Computed values

- gaseous Pt(PF3)4, p = 10 Pa, p(N₂) = 100 Pa: unimolecular rate theory on ωB97M(2)//PBE0-D3(BJ) (remark: the same calculation in ωB97M-V missed its lab check on main-group rates) log10 of an upper bound on the total one-step unimolecular decomposition rate in s⁻¹ at 100 °C 3.2